Calculated properties

compound  space group  system  method  remark  result
intermetallic Ru$_{5}$Pt$_{3}$  C2/m, No. 12  -  SevenNet-0 (machine-learned potential)  -  bulk modulus 291 GPa
NiMoF6  R-3  +2.4% uniaxial strain along [0001], other dimensions held  r²SCAN  -  calculated smallest direct gap 0.643 eV
magnesium cadmium tungsten nitride (MgCd$_{2}$WN$_{4}$)  I$\bar{4}$2m, No. 121  -  r²SCAN  -  volume 15 Å³/atom
barium zirconium tin oxide (BaZrSn$_{2}$O$_{6}$)  P4mm, No. 99  -  r²SCAN  -  calculated band gap 3.1 eV
CS$_{2}$ (carbon disulfide)  P4$_{2}$/mnm, No. 136  at 4 GPa  HSE06+D3  -  volume 21 Å³/atom
strontium selenide (SrSe$_{2}$)  C2/c, No. 15  -  PET-OMAD-S (machine-learned potential)  -  shear modulus (Hill average) 13.12 GPa; Young's modulus (Hill average) 35.13 GPa; Poisson's ratio (Hill average) 0.339; longitudinal speed of sound in a polycrystal 3.326 km/s; transverse speed of sound in a polycrystal 1.641 km/s; elastic Debye temperature 180.8 K
intermetallic MnCo$_{2}$Al  Fm$\bar{3}$m, No. 225  -0.8% biaxial strain in the (110) plane  PBEsol+DMFT  -  calculated band gap 0.0 eV
intermetallic Pt$_{2}$CuAgGa$_{4}$  Pm, No. 6  -  MACE-MPA-0 (machine-learned potential)  -  bulk modulus 88 GPa
intermetallic Sr$_{4}$Ag$_{3}$Sn  Pmm2, No. 25  +2% biaxial strain in the (001) plane  r²SCAN  doubtful  energy relative to the unstrained cell 3.917 meV/atom
Mg$_{2}$YSbO$_{6}$  R3, No. 146  -  HSE06+BSE  -  binding energy of the lowest direct exciton 0.742 eV; energy of the lowest bright exciton 4.988 eV; refractive index at 589 nm with excitons 1.961
Ta$_{2}$Sn$_{2}$S$_{7}$Se  P3m1, No. 156  at 2 GPa  HSE12s  -  calculated band gap 0.0 eV
Mo3PtS7Te  Pm  -1.2% uniaxial strain along [100]  GFN1-xTB (tight binding)  doubtful: it relaxed to a cell whose proportions differ from the given one's by over 8%  energy relative to the unstrained cell 0.883 meV/atom; uniaxial stress, positive in tension -1.261 GPa
AuAg6  R-3m  -  GFN1-xTB (tight binding)  -  volume 19 Å³/atom
Li4Rb3KTe4  I4mm  (001) in-plane biaxial strain of -1.5%, no out-of-plane cell relaxation  HISS  -  calculated band gap 3.5 eV
Li2LaRuO6  Fm-3m  -  SCAN  -  density of states within about 0.2 eV of the Fermi level 0.396 states/eV per atom
CI3F  Pnma  at 6 GPa  PBEsol+D3(BJ)  -  calculated smallest direct gap 1.559 eV